Simulation summary

* CdZn5Se2Te4 in P3m1: PET-MAD-S 1.6 (machine-learned potential) elastic constant C44 18.46 GPa, Poisson's ratio (Hill average) 0.298, longitudinal speed of sound in a polycrystal 3.753 km/s, transverse speed of sound in a polycrystal 2.011 km/s, elastic Debye temperature 221.3 K
* YFe in P6_3/mmc: PET-OMat-S (machine-learned potential) elastic constant C44 15.32 GPa, Poisson's ratio (Hill average) 0.343, longitudinal speed of sound in a polycrystal 4.502 km/s, transverse speed of sound in a polycrystal 2.203 km/s, elastic Debye temperature 269.8 K
* Cd4Zn4Se7Te in P3m1: Stillinger-Weber (force field) elastic constant C44 22.41 GPa, Poisson's ratio (Hill average) 0.298, longitudinal speed of sound in a polycrystal 4.159 km/s, transverse speed of sound in a polycrystal 2.233 km/s, elastic Debye temperature 251.5 K
* CoNi5Al in I4mm: EAM (force field) (remark: doubtful: it relaxed to a cell whose proportions differ from the given one's by over 8%) elastic constant C44 69.15 GPa, Poisson's ratio (Hill average) 0.293, longitudinal speed of sound in a polycrystal 4.976 km/s, transverse speed of sound in a polycrystal 2.690 km/s, elastic Debye temperature 394.3 K
* NbNiAs in P-62m: SevenNet-0 (machine-learned potential) elastic constant C44 52.63 GPa, Poisson's ratio (Hill average) 0.390, longitudinal speed of sound in a polycrystal 5.431 km/s, transverse speed of sound in a polycrystal 2.305 km/s, elastic Debye temperature 318.8 K
* HgCd3S3Te in R3m: Stillinger-Weber (force field) elastic constant C44 27.30 GPa, Poisson's ratio (Hill average) 0.277, longitudinal speed of sound in a polycrystal 4.019 km/s, transverse speed of sound in a polycrystal 2.231 km/s, elastic Debye temperature 247.3 K
* Pb3MgSe4 in R-3m: PET-OMAD-S (machine-learned potential) elastic constant C44 37.53 GPa, Poisson's ratio (Hill average) 0.303, longitudinal speed of sound in a polycrystal 3.285 km/s, transverse speed of sound in a polycrystal 1.747 km/s, elastic Debye temperature 195.4 K
* MgAl2SnO6 in P-3m1: rigid-ion Morse (force field) (remark: doubtful: it relaxed to a cell whose proportions differ from the given one's by over 8%) elastic constant C44 88.70 GPa, Poisson's ratio (Hill average) 0.281, longitudinal speed of sound in a polycrystal 7.375 km/s, transverse speed of sound in a polycrystal 4.069 km/s, elastic Debye temperature 615.8 K
* CdZn7S6Se2 in P3m1: Stillinger-Weber (force field) elastic constant C44 29.91 GPa, Poisson's ratio (Hill average) 0.324, longitudinal speed of sound in a polycrystal 5.256 km/s, transverse speed of sound in a polycrystal 2.680 km/s, elastic Debye temperature 323.1 K
* Rh4Ir in R-3m: PET-OMat-S (machine-learned potential) elastic constant C44 137.7 GPa, Poisson's ratio (Hill average) 0.254, longitudinal speed of sound in a polycrystal 5.744 km/s, transverse speed of sound in a polycrystal 3.300 km/s, elastic Debye temperature 451.3 K
* Mn3Fe2Co2 in R3m: SevenNet-0 (machine-learned potential) elastic constant C44 75.25 GPa, Poisson's ratio (Hill average) 0.353, longitudinal speed of sound in a polycrystal 6.620 km/s, transverse speed of sound in a polycrystal 3.158 km/s, elastic Debye temperature 479.4 K
* Hf4Mn in I4/m: MACE-MPA-0 (machine-learned potential) elastic constant C44 40.70 GPa, Poisson's ratio (Hill average) 0.352, longitudinal speed of sound in a polycrystal 3.673 km/s, transverse speed of sound in a polycrystal 1.757 km/s, elastic Debye temperature 218.6 K
* AuGaSe2 in R-3m: DFT (PBEsol) elastic constant C44 4.17 GPa, Poisson's ratio (Hill average) 0.402
* InAl2P2As in P3m1: GFN1-xTB (tight binding) elastic constant C44 17.46 GPa, Poisson's ratio (Hill average) 0.337, Vickers hardness (empirical estimate) 3.617 GPa, longitudinal speed of sound in a polycrystal 5.144 km/s, transverse speed of sound in a polycrystal 2.552 km/s, elastic Debye temperature 299.8 K
* TlCaSbBr6 in P312: PET-OMAD-S (machine-learned potential) elastic constant C44 6.40 GPa, Poisson's ratio (Hill average) 0.351, longitudinal speed of sound in a polycrystal 2.218 km/s, transverse speed of sound in a polycrystal 1.064 km/s, elastic Debye temperature 108.0 K
* NiAu5Ga2Bi2 in P3m1: PET-OMat-S (machine-learned potential) (remark: doubtful: it relaxed to a cell whose proportions differ from the given one's by over 8%) elastic constant C44 8.15 GPa, Poisson's ratio (Hill average) 0.429, longitudinal speed of sound in a polycrystal 2.429 km/s, transverse speed of sound in a polycrystal 0.858 km/s, elastic Debye temperature 103.3 K